First-principles data

transition-state theory on r2SCAN+rVV10 (no better than guessing on published processes) gives the initial uptake of Mo(CO)6 with no inhibitor on a-Si3N4 (4.3 NH2/nm², 4.3 NH/nm²) vs. a-SiO2 (4.1 OH/nm²) (precursor at 10 Pa) (remark: this method missed its lab check on sticking probabilities; first steps on ideal surfaces, not a film's selectivity; one patch of a glass that a learned potential made; the slab has a lower form; this approach missed its lab check on selectivity) a log10 of the uptake rate on Si3N4 over that on SiO2 (150 °C) of -1.9, a log10 of the uptake rate on Si3N4 over that on SiO2 (250 °C) of -1.5 and a log10 of the uptake rate on Si3N4 over that on SiO2 (350 °C) of -1.2.